DFT (LDA) run on Co2P (space group Fm-3m), +1.5% (001) biaxial strain finished: density of states within about 0.2 eV of the Fermi level = 0.537 states/eV per atom, mean Fermi velocity = 4.754 10⁵ m/s, energy relative to the unstrained cell = 8.149 meV/atom, mean in-plane stress, positive in tension = 7.744 GPa
PET-OMAD-S (machine-learned potential) run on BGaN2 (space group P-4m2) finished: elastic constant C44 = 194.9 GPa, Poisson's ratio (Hill average) = 0.231, Vickers hardness (empirical estimate) = 25.50 GPa, longitudinal speed of sound in a polycrystal = 9.459 km/s, transverse speed of sound in a polycrystal = 5.597 km/s, elastic Debye temperature = 909.5 K